| Formula | Symmetry | Theory | Calculated bandgap energy [eV] |
|---|---|---|---|
| C22H17P | P21 | DFT-HSE06 | 2.55 |
| SnVS2 | R-3m | DFT-HSE06 | 0.00 |